Computed values

With rev-vdW-DF2, we obtain for the reaction AlH2(iPr-amd)* → AlH(iPr-amd)* + H* on Al/Cu-terminated η2-CuAl(001) (axes b < c < a) (iPr-amd: N,N'-diisopropylacetamidinate) (remark: this method puts whole depositions too far uphill) a reaction energy (each species adsorbed separately) of -0.08 eV.
With RPBE, we obtain for interstitial F at the coincidence interface of Pnma NiSi(010) with Ta-terminated WC-type TaN(0001) (interfacial solute density of one atom per 1.42 nm², 5:19 surface cells in coincidence at 7.4°, TaN side strained by 3.5% and -3%) (remark: not checked against measurements; an idealized interface, with no sites tried inside the TaN) a segregation energy from an interstitial site in bulk NiSi (negative if bound) (most stable site) of -2.21 eV.
With HSE06 ΔSCF on r²SCAN geometries, we obtain for an O atom (neighbours Ga at 1.85 Å (which has 4 O), Ga at 1.92 Å (4 O), Ga at 2.06 Å (4 O); 2.32 Å from the defect) at an O vacancy holding one H (charge +1; as H on metal; the missing O was bonded to 3 Ga and 1 Zn; nearest metals Ga at 1.8 Å, Ga at 2.0 Å, Ga at 2.4 Å, Zn at 2.6 Å and Ga at 3.6 Å) in amorphous In-Ga-Zn-O (In:Ga:Zn = 1:4:1) (remark: not checked against measurements; a learned potential made the glass; without the cell's charged background, about 0.2 eV higher per unit of positive charge) a core-level O 1s binding-energy shift (relative to its element's mean in the defect-free film) of 0.69 eV.
With optB86b-vdW, we obtain for parallel bilayer CdBr₂, AbC AbC → AbC BcA sliding (registry given bottom first, anions in caps) (remark: not checked against measurements) a lattice constant (fixed at the lone layer's) of 3.967 Å.
With r²SCAN, we obtain for a substitutional Ga impurity at the Zn site (Ga_Zn) in ordered Mg₀.₁₂₅Zn₀.₈₇₅Se (space group No. 216) (site 24g of an ordered alloy, 4 Se neighbours, ⟨d⟩ = 2.46 Å) a unpaired electrons (charge +1) of 0.0 and a unpaired electrons (charge 0) of 1.
With ωB97M-V/C-PCM//B3LYP-D4, we obtain for the aqueous cleavage of the In-P bond of In(OH)2(H2O)-PH2 (a cluster model of InP) by HBr (3 further explicit waters, etchant at 1 mol/L, its parts already together, a path on which the metal first binds the new group) (remark: this method missed its lab check; the change with temperature is unreliable; the metal has fewer neighbors than in many solids, so may react far more easily than its film; the metal may hold too few waters; ωB97M-V's barriers on metals are below measured ones) a log10 of the Eyring rate per bond in s⁻¹ (80 °C, 1 mol/L of preassociated etchant) of -2.6.
Calculations on SiIN(C(CH₃)(NCH(CH₃)₂))(CH(CH₃)₂)(ads) on CoSi₂(110) with Co/Si surface termination with RPBE//rev-vdW-DF2 (remark: the same calculation in rev-vdW-DF2 missed its lab check) yield a formation energy (against CH4(g), NH3(g), SiH4(g), HI(g) and H2(g)) of 7.97 eV.
With r²SCAN+rVV10, we obtain for the etch step (*O)SiCl3 + HCl(g) → *OH + SiCl4(g) (HCl breaking the last Si-O back bond; once the site has reacted with 2 HCl) on a-SiO₂ surface with OH coverage of 4.1 nm⁻² (central Si with r(Si–O) = 1.61 Å and r(Si–Cl) = 2.01, 2.03, 2.04 Å before reaction, scissile bond 1.61 Å, A_cell = 1.45 nm²) (remark: one patch of a glass that a learned potential made; one site of one small amorphous model; the surface is metastable, as it has a lower form) a highest occupied level of the slab (before the step, relative to vacuum) of -8.06 eV, a lowest unoccupied level of the slab (before the step, relative to vacuum) of -1.65 eV, a highest occupied level of the slab (after the step, with any gaseous product gone, relative to vacuum) of -7.99 eV and a lowest unoccupied level of the slab (after the step, with any gaseous product gone, relative to vacuum) of -1.54 eV.